- orthorhombic NbMoCu$_{3}$Al$_{3}$ [Pmm2]: SCAN density of states within about 0.2 eV of the Fermi level 0.533 states/eV per atom